* amorphous In-Ga-Zn oxide (In:Ga:Zn = 1:2:1), 18 In atoms, defect-free, quenched sample 7: LAK on r²SCAN geometries (remark: such values missed their lab check, which had only other elements; a learned potential made the glass) mean absolute ¹¹⁵In quadrupolar coupling constant C_Q over all sites 194 MHz, average absolute ¹¹⁵In NQCC (C_Q) across the 6 sites bonded to 5 O atoms 204 MHz, average absolute ¹¹⁵In NQCC (C_Q) across the 11 sites bonded to 6 O atoms 192 MHz
* non-crystalline In-Ga oxide of metal composition In:Ga = 1:5, 12 In atoms, defect-free, quenched sample 8: r²SCAN with semicore states (remark: such values missed their lab check, which had only other elements; a learned potential made the glass) mean absolute ¹¹⁵In quadrupolar coupling constant C_Q over all sites 241 MHz, average absolute ¹¹⁵In NQCC (C_Q) across the 5 sites bonded to 5 O atoms 248 MHz, average absolute ¹¹⁵In NQCC (C_Q) across the 6 sites bonded to 6 O atoms 234 MHz
* amorphous phase of In-Ga-Zn-O with 10:1:1 cation stoichiometry, 60 In atoms, defect-free, quenched sample 7: r²SCAN with semicore states (remark: such values missed their lab check, which had only other elements; a learned potential made the glass) mean absolute ¹¹⁵In quadrupolar coupling constant C_Q over all sites 231 MHz, average absolute ¹¹⁵In NQCC (C_Q) across the 31 sites bonded to 5 O atoms 239 MHz, average absolute ¹¹⁵In NQCC (C_Q) across the 29 sites bonded to 6 O atoms 223 MHz
* non-crystalline In-Zn oxide of metal composition In:Zn = 5:1, 60 In atoms, defect-free, quenched sample 6: r²SCAN with semicore states (remark: such values missed their lab check, which had only other elements; a learned potential made the glass) mean absolute ¹¹⁵In quadrupolar coupling constant C_Q over all sites 227 MHz, average absolute ¹¹⁵In NQCC (C_Q) across the 29 sites bonded to 5 O atoms 233 MHz, average absolute ¹¹⁵In NQCC (C_Q) across the 29 sites bonded to 6 O atoms 219 MHz
* amorphous phase of In-Ga-Zn-O with 1:1:2 cation stoichiometry, 18 In atoms, defect-free, quenched sample 8: r²SCAN with semicore states (remark: such values missed their lab check, which had only other elements; a learned potential made the glass) mean absolute ¹¹⁵In quadrupolar coupling constant C_Q over all sites 225 MHz, average absolute ¹¹⁵In NQCC (C_Q) across the 8 sites bonded to 5 O atoms 233 MHz, average absolute ¹¹⁵In NQCC (C_Q) across the 8 sites bonded to 6 O atoms 188 MHz